Calculated properties

With PBE, we obtain for Pb₄SnSeTeS₃ (Imm2, No. 44) (remark: doubtful: the cell and its end members may not have kept one structure) a ΔE_mix vs. Imm2 Pb₄SnSeTe₄ and Imm2 Pb₄SnSeS₄ of 24.94 meV/atom.